We ran r2SCAN+rVV10 on the Cs-Ni-In compound CsNi2In9 (P6/mmm) and found that its elongation of the equilibrium crystal habit is 1, its ECS flatness is 1.05, its percentage area of the main crystallographic form in the equilibrium habit is 44 %, its Wulff-averaged surface energy is 0.701 J m-2, its E_form (5 nm NP) is -0.076 eV atom⁻¹ and its sphericity (Wulff construction) is 0.96.